Computed values

Compound  Case  Method  Remark  Calculated gap between the highest occupied and lowest unoccupied levels of the thin slab before reaction, including surface states [eV]  pre-reaction highest occupied energy level of the slab with respect to vacuum [eV]  Vacuum-aligned LUMO level of the starting slab [eV]  Calculated thin-slab bandgap (transition state, surface states included) [eV]  Calculated gap between the highest occupied and lowest unoccupied levels of the thin slab, surface states included, after the step and loss of any gaseous product [eV]  Highest occupied eigenvalue of the reacted slab, referenced to the vacuum level, with no gas-phase products present [eV]
slab of Si(111) whose top-layer atoms are each capped with one H  etch step (*Si)GeH2F + HF(g) + H2O(g) → *SiH + GeH2F2(g) + H2O(g) (HF breaking the last Ge-Si back bond, with H2O as the proton's relay), simulation cell of 1.15 nm²  HSE06-D3(BJ)//r2SCAN+rVV10  its k-points omit Γ, so the gap may be too wide  1.85  -5.49  -3.63  1.86  1.85  -5.30
hydroxylated (0001) surface of α-quartz SiO₂ with 9.7 geminal Si-OH groups per nm²  etch step (*O)Si(OH)3 + H2O(g) + H2O(g) → *OH + H2O(g) + Si(OH)4(g) (H2O breaking the last Si-O back bond, with a second H2O as the proton's relay; once the site has reacted with 1 H2O), simulation cell of 1.44 nm²  HSE06-D3(BJ)//r2SCAN+rVV10  -  7.48  -8.87  -1.38  7.21  7.25  -8.97